Computed values

Crystal	Symmetry	System	Method	Remark	Total spin magnetic moment of the cell [Bohr magnetons]	Maximum spin magnetic moment on a single atom [Bohr magnetons]
MgCd5S2Te4	P3m1	antimony substituting for tellurium (site 3 of 4), 1 in 12	r²SCAN+D3(BJ)-ATM	doubtful: the moment doesn't fit the electron count, so bands are partly filled on this k-mesh	0.543	0.141